Computed values

Crystal & Symmetry & Theory & Calculated smallest direct band-gap energy E$_{g}$,dir [eV] \\
\hline
Cl3 I3 O7 S2 & P1 & HSE & 2.73 \\